DFT results

| formula | space group | system | functional | result |
|---|---|---|---|---|
| nisbite (NiSb2) | - | H interstitial defect (H_i) | r²SCAN | H binding energy (one added atom) -0.74 eV; excess volume of the cell with one added H atom over the pristine cell 5.1 Å^3; change in total cell magnetisation on addition of one hydrogen atom 0.00 μB |
| AlCrO3 | R-3, rhombohedral | start: r²SCAN | DFT (r2SCAN) | energy gap Eg of the r²SCAN calculation used as input to G₀W₀ 3.39 eV |
| Ag4Zn3(001) surface | I4/mmm, tetragonal | - | r²SCAN | specific surface energy 0.97 J/m² |
| Fe5Ni7 | C2/m, monoclinic | - | r²SCAN | net magnetization 1.64 Bohr magnetons per atom |